Simulation summary

We ran rev-vdW-DF2 on solid Ru(C5H3BrI)(C5H5) (C5H3BrI has SMILES Brc1c[cH-]cc1I) (molecular crystal, space group P212121, 4 formula units per primitive cell, hypothetical packing copied from the Fe analogue) (remark: this method missed its lab check on differences between like compounds) and found that its vibrational zero-point energy of the vapour relative to the solid is -1.6 kJ mol⁻¹. When O_i near the a-SiO2/a-InGaZnO4 interface (1.1 Å into the amorphous InGaZnO4 from interface 2, bonded to 3 In at charge +2, bonded to 1 Ga + 2 Zn at charge -2) is calculated with DFT (r2SCAN) (remark: one site in one model; the defect moves or rebonds away from this site; the same calculation in HSE06 missed its lab check), the effective correlation energy U_eff at charge state 0 is 0.79 eV.